We ran HSE on a complex of N on the O site and N on the O site in B1 MgO (charge +2, spin 1, about D2h symmetry, nucleus: Mg with 5 O at 2.03 to 2.11 Å and 1 N at 2.34 Å, 2.34 Å from the atom with the most spin, mean of 4 alike) (remark: the isotropic part lacks core polarization) and found that its isotropic HFCC of magnesium-25 is -2.63 MHz and its b(²⁵Mg) = (A∥ − a)/2 is -0.55 MHz.